Simulation summary

Within r2SCAN, VRuRh (P3m1) is found to have a bulk resistivity times mean free path along the axis where the product is largest of 24.1 ×10⁻¹⁶ Ω m² and a spin polarization of the current of 10 %.
Within r2SCAN, NiRh₄Zn₅ (P4/mmm) is found to have a bulk resistivity times mean free path along the axis where the product is largest of 18.2 ×10⁻¹⁶ Ω m².
Mg₂Rh₃Bi (P3̄m1) was studied in r2SCAN, where its bulk resistivity times mean free path along the axis where the product is largest equals 21.3 ×10⁻¹⁶ Ω m².
LaGeS3 (Pna21) was studied in r2SCAN, where its bulk resistivity times mean free path along the axis where the product is largest equals 973 ×10⁻¹⁶ Ω m².
Within r2SCAN, Mg₈PdPt₂ (Immm) is found to have a bulk resistivity times mean free path along the axis where the product is largest of 24.9 ×10⁻¹⁶ Ω m².
Sc₃Bi₂Se (C2/m) was studied in r²SCAN+rVV10, where its bulk resistivity times mean free path along the axis where the product is largest equals 26.7 ×10⁻¹⁶ Ω m².
Within r2SCAN, Ba2Au3ZnGe4 (P-4m2) is found to have a bulk resistivity times mean free path along the axis where the product is largest of 43.6 ×10⁻¹⁶ Ω m².
Ti₂MoZn (P4/mmm) was studied in r2SCAN, where its bulk resistivity times mean free path along the axis where the product is largest equals 11.7 ×10⁻¹⁶ Ω m².
Sc₂W₄Zn₃C₃ (C2/c) was studied in r2SCAN, where its bulk resistivity times mean free path along the axis where the product is largest equals 39.0 ×10⁻¹⁶ Ω m².
SrIr₂Zn₃ (Cmcm) was studied in r2SCAN, where its bulk resistivity times mean free path along the axis where the product is largest equals 39.7 ×10⁻¹⁶ Ω m².
Within r²SCAN+U, Cu₃GeO₄ (Pmn2₁) is found to have a bulk resistivity times mean free path along the axis where the product is largest of 764 ×10⁻¹⁶ Ω m² and a spin polarization of the current of -100 %.
Within r2SCAN, La3Pt4Al4 (Immm) is found to have a bulk resistivity times mean free path along the axis where the product is largest of 30.2 ×10⁻¹⁶ Ω m².
Ag5Zn2Sn (I4/mmm) was studied in r2SCAN, where its bulk resistivity times mean free path along the axis where the product is largest equals 12.6 ×10⁻¹⁶ Ω m².
ordered Ba₀.₇₅Sr₀.₂₅ (P6̄m2) was studied in r2SCAN, where its bulk resistivity times mean free path along the axis where the product is largest equals 116 ×10⁻¹⁶ Ω m².
Within r2SCAN, YCuAuGa2 (P4/nmm) is found to have a bulk resistivity times mean free path along the axis where the product is largest of 13.7 ×10⁻¹⁶ Ω m².
Pu₃Pd₄ (R3̄) was studied in r2SCAN, where its bulk resistivity times mean free path along the axis where the product is largest equals 36.9 ×10⁻¹⁶ Ω m² and its spin polarization of the current equals -45 %.